Simulation summary

A neutral Te atom on Si's site in clean Si(001)-2×1, with its top two layers of Ge (2.36 nm² cell) was studied in r2SCAN+rVV10 (remark: this method missed its lab check; may include the trapping of the dopant's carrier), where its segregation energy from the ninth atomic layer to the third atomic layer (between the dimer rows) (negative if favourable) equals -0.96 eV and its segregation energy from the ninth atomic layer to the sixth atomic layer (negative if favourable) equals -0.18 eV.